{"compound": "Ge4Ir6As4S9", "space_group": "Cmc21, No. 36", "method": "GGA-PBEsol", "theoretical electronic band gap [eV]": 1.31}
{"compound": "B2 thorium monoselenide", "system": "element: Th", "method": "PBEsol, harmonic", "DFT-PBEsol per-axis ⟨u²⟩^(1/2) of Th at T = 298 K [angstrom]": 0.065}
{"compound": "Li2PdPt", "space_group": "R-3m, No. 166", "method": "r²SCAN", "mean atomic volume [Å³ per atom]": 13.6}
{"compound": "Ba2CdGa", "space_group": "Fm-3m, No. 225", "method": "LDA", "formation energy from the elements [eV atom⁻¹]": -0.33}
{"compound": "CaLaH5", "space_group": "R3m", "method": "GGA-PBEsol", "formation energy from the elements [eV atom⁻¹]": -0.61}
{"compound": "Tl5SbO4", "space_group": "P2/m, No. 10", "method": "optB86b-vdW", "D_calc [g/cm³]": 9.74, "ΔE vs. competing phases [meV/atom]": 185, "D(E_F) [per eV per atom]": 0.09}
{"compound": "defect chalcopyrite mercury thiogallate", "method": "r2SCAN, averaged at 300 K", "average hole effective mass [m_0]": 1.28}
{"compound": "LaIrBeH2", "space_group": "P63/mmc, No. 194", "method": "r²SCAN", "net magnetization [μB/atom]": 0.00}